Computed values

Q: What does HSE06 on r2SCAN geometries give for a Zn atom (bonded to 4 O; 2.70 Å from the defect) at an O vacancy holding one H (charge +1; as H on metal; the missing O was bonded to 1 In, 2 Ga and 1 Zn; nearest metals Ga at 1.7 Å, In at 2.5 Å, Ga at 2.6 Å, Zn at 2.7 Å and Ga at 3.4 Å) in low-density a-InGaZnO$_4$ (ρ = 5.53 g/cm³) (remark: such values missed their lab check; a learned potential made the glass)?
A: The nuclear quadrupole coupling constant C_Q of ⁶⁷Zn is -37.3 MHz.